Calculated properties

tetragonal copper dialuminide (space group I4/mcm), freestanding 3.11 nm thick membrane with (110) surface orientation, made, 29 atomic layers, both faces Al-terminated and cut 1.35 Å above the next Al layer, with 4.9 H atoms/nm² adsorbed in an ordered layer on the top face by r²SCAN (remark: not checked against measurements) → E_ads per H atom (vs. ½ H2, negative = exothermic, ZPE excluded) -0.37 eV
tetragonal niobium monoarsenide (space group I41md), freestanding 2.95 nm thick membrane with (001) surface orientation, made, 20 atomic layers, unlike faces with the top one Nb-terminated, with 8.3 H atoms/nm² adsorbed in an ordered layer on the top face by RPBE on rescaled r²SCAN geometries (remark: not checked against measurements) → E_ads per H atom (vs. ½ H2, negative = exothermic, ZPE excluded) -0.58 eV
NiSi (space group Pnma), free-standing 3 nm thick (010) film, 18 atomic layers, with 3.5 H atoms/nm² adsorbed in an ordered layer on the top face by r²SCAN (remark: not checked against measurements) → E_ads per H atom (vs. ½ H2, negative = exothermic, ZPE excluded) -0.52 eV
MoSi2 (space group I4/mmm), free-standing 1.19 nm thick (101) film, 12 atomic layers, both faces Si-terminated and cut 0.99 Å above the next Mo layer, with 7.4 H atoms/nm² adsorbed in an ordered layer on the top face by RPBE on rescaled r²SCAN geometries (remark: not checked against measurements) → E_ads per H atom (vs. ½ H2, negative = exothermic, ZPE excluded) -0.39 eV